DFT results

Experiment gives Fe (Im-3m) a longitudinal speed of sound of 5960 m/s (298 K, Armco iron), a transverse speed of sound of 3200 m/s and a Debye temperature of 470 K (α (bcc), ferromagnetic). With SevenNet-l3i5 (machine-learned potential), we obtain for bcc iron a longitudinal wave speed cL in a polycrystal of 4.704 km s⁻¹, a transverse wave speed cT in a polycrystalline solid of 2.649 km s⁻¹ and a θD from the mean sound velocity of 388.9 K. Measurements on InN (wurtzite, P63mc) find a Debye temperature of 660 K (calorimetric, calorimetry). With CHGNet 0.3.0 (machine-learned potential), we obtain for rock-salt indium(III) nitride a longitudinal wave speed cL in a polycrystal of 4.231 km s⁻¹, a transverse wave speed cT in a polycrystalline solid of 2.062 km s⁻¹ and a θD from the mean sound velocity of 291.9 K.